Calculated properties

Q: What does r²SCAN on HSE06 geometries give for a nitrogen antisite on the aluminum site in AlN (aluminum nitride) (charge -1, spin 1/2, about Cs symmetry, nucleus: N with 1 N at 1.45 Å and 3 Al at 1.92 to 2.06 Å, 1.45 Å from the atom with the most spin, mean of 2 alike)?
A: The quadrupole coupling eQVzz/h of ¹⁴N is 4.58 MHz and the net spin on the atom (in its Voronoi cell) is 0.107 electrons.

Task: estimate the r²SCAN on HSE06 geometries result for C on N's site next to P on Si's site in beta-Si3N4 (space group P63/m) (charge +1, spin 1/2, on the N site with 3 Si at a mean 1.73 Å, about Cs symmetry, nucleus: N with 3 Si at 1.73 Å, 2.88 Å from the atom with the most spin, mean of 2 alike).
Answer: quadrupole coupling eQVzz/h of ¹⁴N -2.18 MHz and net spin on the atom (in its Voronoi cell) 0.012 electrons

Q: What does r²SCAN on HSE06 geometries give for the boron–nitrogen complex (B_Ga–N_i) in GaN (gallium nitride) (charge +1, spin 1, about Cs symmetry, nucleus: N with 1 N at 1.27 Å and 2 Ga at 1.96 Å, part of the defect, 1.27 Å from the atom with the most spin)?
A: The quadrupole coupling eQVzz/h of ¹⁴N is 1.05 MHz and the net spin on the atom (in its Voronoi cell) is 0.739 electrons.

Task: estimate the r²SCAN on HSE06 geometries result for a copper-for-silicon substitution in Si2N2O (disilicon dinitride oxide) (space group Cmc2_1) (charge -2, spin 1/2, about C1 symmetry, nucleus: N with 2 Si at 1.65 Å and 1 Cu at 1.89 Å, 1.89 Å from the atom with the most spin).
Answer: quadrupole coupling eQVzz/h of ¹⁴N -1.07 MHz and net spin on the atom (in its Voronoi cell) 0.093 electrons